{"compound": "InGaZnO4 in a low-density amorphous state at 5.53 g/cm³", "system": "O atom (neighbours Ga at 1.84 Å (which has 4 O), In at 2.10 Å (4 O), In at 2.14 Å (4 O); 3.48 Å from the defect) at an O vacancy (charge 0; the missing O was bonded to 3 In and 1 Zn; nearest metals In at 1.7 Å, Zn at 2.0 Å, In at 2.5 Å, In at 2.9 Å and In at 2.9 Å)", "method": "LAK ΔSCF on r2SCAN geometries", "remark": "not checked against measurements; a learned potential made the glass", "O 1s core-level shift (CLS) from the mean O binding energy in the pristine film [eV]": 0.32}
{"compound": "(101)-oriented α-cristobalite SiO2 with a single-silanol surface concentration of 4.9 × 10¹⁴ cm⁻²", "system": "O atom (in C3H11HfO6Ti; bonded to H and Hf; one of 2 alike) of the adsorbed product of the step Hf-O-H* + Ti(OMe)4 → Hf-O-Ti(OMe)3* + MeOH (earlier: HfCl4 binds at O-H and loses Cl as HCl, then H2O replaces the grafted group's Cl with OH, releasing HCl (three times)), coverage 0.61 per nm²", "method": "PBEsol ΔSCF on r2SCAN+rVV10 geometries", "remark": "not checked against measurements; the product may have lower forms", "XPS chemical shift of O 1s vs. O bonded to 2 H in H2O(g) [eV]": -2.46}
{"compound": "bare CoSi2(111), ending in a Si-Co-Si trilayer", "system": "O atom (bonded to S, and to Si of the surface; one of 2 alike) of intact adsorbed SO2, coverage 0.91 per nm²", "method": "r2SCAN ΔSCF on r2SCAN+rVV10 geometries", "remark": "not checked against measurements", "ΔBE(O 1s) vs. O bonded to S in SO2(g) (adsorbate-free surface work function Φ added) [eV]": -3.37, "O 1s initial-state shift vs. S-bound O in SO2(g), adsorbate-free surface work function added [eV]": 0.26, "final-state relaxation contribution to the O 1s chemical shift from oxygen bonded to sulfur in the free SO2 molecule, vacuum-referenced by adding the adsorbate-free surface's work function [eV]": -3.63}
{"compound": "In-Ga-Zn oxide (amorphous, 5:1:3 metal atomic ratio)", "system": "O atom (neighbours Ga at 1.83 Å (which has 4 O), Zn at 1.95 Å (4 O), Zn at 2.03 Å (5 O), In at 2.19 Å (5 O); 3.55 Å from the defect) at interstitial H (charge -1; as H on metal; nearest metals Zn at 1.7 Å, In at 1.9 Å, In at 2.9 Å, Zn at 3.1 Å and In at 3.5 Å)", "method": "HSE06 ΔSCF on r2SCAN geometries", "remark": "not checked against measurements; a learned potential made the glass; usually not the lowest form at this charge; includes a lasting rearrangement of the glass; without the cell's charged background, about 0.2 eV higher per unit of positive charge", "O 1s core-level shift (CLS) from the mean O binding energy in the pristine film [eV]": 0.43}